| compound | space group | case | theory | remark | result |
|---|---|---|---|---|---|
| the reaction SiH3CH3* → CH3* + SiH3* on Si-terminated C54-TiSi2(111) precovered with 4.4 CH3CH(CH3)O per nm² | - | 1.36 nm² cell | rev-vdW-DF2 | this method missed its lab check on clean surfaces' barriers; the layer has a lower arrangement that the search missed; the surface itself rearranges; counts from the reactant's rearranged layer; the top may be too high, as its layer is in a higher form than the reactant's; the search may have missed a lower arrangement of the layer; it binds differently on the clean surface | ΔΔE_TS (covered − clean, each vs. gas phase) 1.36 eV |
| shorted MIM structure with iridium-terminated IrAl(001) plates and a (001)-oriented P4mm PbZr0.5Ti0.5O3 insulator | - | 17 cation planes thick, ending in PbO, ordered alloy, CsCl-type IrAl strained to fit the film, abrupt single-domain model | LDA on r²SCAN+rVV10 geometries | not checked against measurements; the electrode is strained by up to 5.7% | internal electric field along the film normal (positive along the polarization) 0.0 MV/cm |
| rutile TiO2 | P42/mnm | vacancy of Ti next to interstitial H, charge -3, Cs symmetry, local vibrational mode: the highest of 2, mainly a stretch of O-H | DFT-r2SCAN | the perfect host has unstable modes in r2SCAN | fractional contribution of the defect's hydrogen atom to the kinetic energy of the mode 0.94; normalized kinetic energy distribution (KED) weight in the mode for a neighboring O atom 0.97 Å away from the defect's H 0.06; angle of the mode eigenvector to the crystallographic c axis at the defect's hydrogen atom 23 ° |
| amorphous GaZnO_x (Ga/Zn = 1/5) | - | Zn atom (bonded to 4 O; 2.93 Å from the defect) at interstitial H (charge -1; as a hydroxyl; nearest metals Zn at 2.3 Å, Zn at 2.4 Å, Zn at 2.5 Å, Ga at 2.5 Å and Zn at 2.7 Å) | LAK on r²SCAN geometries | such values missed their lab check; a learned potential made the glass; metals trap two of the electrons, and in HSE06 such forms are almost never as stable as charge +1; includes a lasting rearrangement of the glass | electric quadrupole interaction constant C_Q(⁶⁷Zn) 21.9 MHz |
| amorphous In-Ga-Zn oxide (In:Ga:Zn = 1:4:1) | - | O atom (bonded to 2 In and 1 Ga; to 3 In and 1 Ga without the defect; 2.58 Å from the defect) at interstitial H (charge -1; as a hydroxyl; nearest metals Ga at 2.5 Å, Zn at 2.7 Å, In at 2.7 Å, Ga at 3.0 Å and In at 3.0 Å) | DFT-r2SCAN | such values missed their lab check; a learned potential made the glass; it may ionize in a larger cell; metals trap two of the electrons, and in HSE06 such forms are almost never as stable as charge +1; includes a lasting rearrangement of the glass | C_Q(¹⁷O) 3.98 MHz; quadrupolar asymmetry parameter η_Q 0.27 |
| CHCHCH adsorbed on the Si-terminated NiSi2(111) surface precovered with 15.6 Si atoms/nm² | - | 1.15 nm² surface supercell | rev-vdW-DF2 | the surface itself rearranges; the layer rearranges into a lower form than its reference | nearest-neighbour C_ads–Si_surf distance 1.86 Å; longest intra-adsorbate C-H bond length 1.10 Å; largest C-C bond length inside the adsorbate 1.48 Å |
| reaction Mo5Si3(s) + MoBr4(g) → 2 Mo3Si(s) + SiBr4(g) | - | - | rev-vdW-DF2 | this method missed its lab check, putting depositions too far uphill | reaction energy (electronic) -1.40 eV; ΔG_rxn (200 °C, each gas at 1 bar) -1.19 eV; ΔG_rxn (300 °C, each gas at 1 bar) -1.15 eV; ΔG_rxn (400 °C, each gas at 1 bar) -1.11 eV |
| the reaction Si3H8* → SiH3SiH2* + SiH3* on Si-terminated tetragonal MoSi2(112) precovered with 14.5 F per nm² | - | 1.24 nm² cell | RPBE//rev-vdW-DF2 | the layer has a lower arrangement that the search missed; the surface itself rearranges; counts from the reactant's rearranged layer; may include a further rebuilding of the surface; no saddle, and the path may rise further | barrier along the proposed path, relative to the gas-phase reactant 2.79 eV |
| monoclinic HfO2 | P21/c | Y on Hf's site next to interstitial H, net spin 0 μB at charge 0 and 1 μB at charge -1 | DFT-r2SCAN | one charge is never the lowest (negative U); one charge would lose its carrier to a band; the host also self-traps holes; such energies were too low in their lab check | vertical transition energy for radiative hole capture, initial charge state -1 3.90 eV |
| rock-salt magnesia | - | Tc_Mg center, charge +1, spin 1, about D4h symmetry, nucleus: O with 1 Tc at 2.05 Å and 5 Mg at 2.14 to 2.19 Å, 2.05 Å from the atom with the most spin, mean of 2 alike | DFT-HSE06 | - | PAW-sphere p spin population of the atom 0.057 electrons |
| antiferrodistortive strontium titanium oxide | - | Cr_Ti center, spin-polarized, total moment 0 μB at charge state +2 and 1 μB at charge state +1 | DD-r²SCAN | the same atoms are lower as another defect; depends on the cell's size; may include a distortion of the host itself | ΔQ in the one-dimensional configuration coordinate diagram (+2/+1) 2.02 amu^½ Å; peak atomic displacement for the +2/+1 charge-state pair 0.09 Å |
| a vacancy of Nb in amorphous Ni60Nb40 | - | mean over sites | RPBE on r²SCAN geometries | not checked against measurements; a learned potential made the glass; only 2 sites gave a value; sites were chosen for an easy hop of the host's atom | vacancy-mediated migration barrier of an adjacent Nb atom into the empty site 0.85 eV |
| InGaZnO4 | P2/m | Sn on In's site next to a vacancy of Zn, with its cations ordered, on the In site with 6 O neighbours at a mean 2.19 Å, net spin 1 μB at charge 0 and 0 μB at charge -1 | HSE06 + one-dimensional multiphonon theory | one charge is never the lowest (negative U); the carrier changes its orbital on the way; from an extrapolated curve; near or past the s-wave limit, so it only shows fast capture; such values missed their lab check badly, and real capture can be far faster | hole capture cross section by direct multiphonon emission at 300 K for the defect in charge state -1 5.4e-14 cm²; hole capture cross section by direct multiphonon emission at 150 K for the defect in charge state -1 1.2e-13 cm²; hole capture cross section by direct multiphonon emission at 450 K for the defect in charge state -1 3.4e-14 cm²; hole trapping coefficient at 300 K via direct multiphonon emission, trap charge state -1 prior to capture 4.4e-07 cm³/s; activation energy of the hole capture cross section near 300 K for charge state -1 -0.03 eV |
| disilicon dinitride oxide | - | N recoil, Si2N2O-type structure (a > b > c), 3 Si neighbours, 200 atoms, 0 K, knock-on launched ≈3° from one of its bond directions, towards that neighbour, 3° off the nearest bonded-neighbour direction, 167° to the c axis, 0.1 Å impact parameter with the Si atom 1.7 Å ahead, single 74 eV recoil | DFT-r2SCAN | not checked against measurements | trajectory's peak potential energy above that of the defect-free crystal 51.90 eV |
| 4H-SiC(0001), with one OH on each top Si atom | - | ordered monolayer of the aminosilane C12H29NSi (O-H* + R-SiMe2(NMe2) → O-SiMe2R* + HNMe2, R = octyl), 2.44 molecules/nm², 1 per cell | BEEF-vdW on rev-vdW-DF2 geometries | this kind of calculation missed its lab check; on the hexagonally stacked one of this polytype's two terraces; such changes were mostly too negative; the uncoated slab has two close forms, which differ in work function | surface-dipole contribution to the work function change on coating (vacuum-level step, no band bending) -0.17 eV |
| amorphous GaZnO_x (Ga/Zn = 2/1) | - | Ga atom (bonded to 4 O; 3.76 Å from the defect) at an O vacancy (charge +2; the missing O was bonded to 2 Ga and 1 Zn; nearest metals Zn at 1.9 Å, Ga at 1.9 Å, Ga at 3.0 Å, Zn at 3.3 Å and Ga at 3.5 Å) | LAK on r²SCAN geometries | such values missed their lab check; a learned potential made the glass | NQCC C_Q for Ga-71 -15.6 MHz |
| gas-phase protolysis SiH(N(CH3)2)3 + HI → SiI(N(CH3)2)3 + H2 | - | - | PBE0-D3(BJ)//ωB97X-D3(BJ) | - | ΔH of reaction at 298 K -93.9 kJ mol⁻¹ |
| beta-trisilicon tetranitride | - | Hg_Si center, charge 0, spin 1, about Cs symmetry, nucleus: N with 2 Si at 1.73 Å and 1 Hg at 2.16 Å, with the most spin | DFT-HSE06 | - | PAW-sphere p spin population of the atom 0.492 electrons |
| aqueous [Mn(C6H4O2)(OH)(H2O)2]⁻ | - | distorted trigonal bipyramidal, sextet, ligand bound by 2 phenolic O; ligand, in any protonation state: catecholate | ωB97M-V/SMD//B3LYP-D4 with no outer waters | - | intrinsic atomic orbital partial charge on manganese 1.40 e; q_IAO(cat) -1.71 e; average IAO charge per water ligand 0.06 e; intrinsic atomic orbital (IAO) charge of the hydroxo ligand -0.81 e; max q_IAO(H) 0.428 e; net spin population (α − β) on Mn 4.76 |
| vacuum-separated Hf0.5Zr0.5O2 (111) slab containing 5 cation layers and constructed from the monoclinic structure (space group P21/c) | - | Hf/Zr in alternate layers, double-sided adsorption, 3 HCl per side, cell area 49 Å² | LDA on r²SCAN+rVV10 geometries | not checked against measurements; sensitive to the arrangement of H | absolute electrostatic potential energy difference between the vacuum regions on either side of the slab 0.01 eV |
| CH-covered Al/Cu-terminated η2-CuAl(001) surface (axes b < c < a) | - | 1.23 nm² surface supercell | r²SCAN+rVV10//rev-vdW-DF2 | not checked against measurements | mean reaction energy per adsorbate for forming the adlayer from CH4(g) and H2(g), at 0.8 nm⁻² 1.44 eV; mean reaction energy per adsorbate for forming the adlayer from CH4(g) and H2(g), at 4.1 nm⁻² 1.47 eV |
| Si3H8* → SiH3SiHSiH3* + H* on Si-terminated Mo3Si(110) with 8.9 Si/nm² preadsorbed | - | 1.35 nm² surface supercell | r²SCAN+rVV10//rev-vdW-DF2 | not checked against measurements | Δ_rE for separately adsorbed species -1.29 eV |
| Ti-N bond-breaking reaction in wet etching of an oxidized titanium nitride surface (modeled as the cluster TiF3-NH2) by aqueous HCl | - | pathway with the new ligand coordinating to the metal first, 3 additional explicit waters, preformed etchant complex at 1 mol/L | PBE0-D3(BJ)/SMD//B3LYP-D4 | this method missed its lab check; the change with temperature is unreliable; the metal has fewer neighbors than in many solids, so may react far more easily than its film; the metal may hold too few waters; ωB97M-V's barriers on metals are below measured ones | decadic logarithm of the Eyring–Polanyi rate per bond in s⁻¹ at 80 °C with the pre-formed etchant complex at 1 mol dm⁻³ 3.8 |
| gas-phase dissociative ionization e⁻ + CrCpF → CrCp⁺ + F + 2 e⁻ | - | - | B2GP-PLYP-D3(BJ)//ωB97X-D3(BJ) | not checked against measurements | thermodynamic threshold energy at 0 K 11.91 eV |